Q: What does rVV10 give for Bi5SbSe2Te7 [P3m1, trigonal]?
A: The volume is 34.3 Å³ per atom.

Q: What does DFT (r2SCAN) give for TiHf2NbO8 [P2, monoclinic] (+0.75% uniaxial deformation along [010])?
A: The magnetic moment is 0.08 μB per atom.

Task: estimate the RPBE result for Mn3Fe3Sn2 [P4mm, tetragonal] (remark: doubtful: it includes the strain energy of another functional's geometry).
Answer: formation energy 0.14 eV per atom

Task: estimate the vdW-DF-cx result for TaHf2NbSi4 [Pmmm, orthorhombic].
Answer: volume 16.5 Å³ per atom

Q: What does PET-OMat-S (machine-learned potential) give for HfZrVRe3 [P6_3mc, hexagonal] ((0001) plane strained biaxially by -1.5%)?
A: The volume is 16.9 Å³ per atom.

Task: estimate the DFT-PBEsol result for a 2D sheet of Bi2S3 (εxx = +6%, other strain components zero, x ∥ shortest lattice vector) (remark: doubtful).
Answer: hole mass (harmonic mean over directions) 0.788 m_e

Task: estimate the DFT-PBE result for Pb2ZrTiO6 [I4mm, tetragonal].
Answer: lattice constant a 5.701 Å, density 7.663 g/cm³ and mean distance to the nearest neighbour 2.053 Å

Q: What does DFT-PBE give for Fe6CoPt [P4/mmm, tetragonal] ((001) plane strained biaxially by +1%)?
A: The magnetic moment is 2.29 μB per atom.